DFT results

r²SCAN gives the (v_{N} + In_{Ga}) complex in wurtzite GaN (charge +3, atom: Ga with 3 N at 1.87 to 1.88 Å, 2.3 Å from the defect) a Ga Bader charge q (ground state) of 1.47 e and a Bader charge difference Δq of Ga (defective minus pristine crystal) of -0.14 e.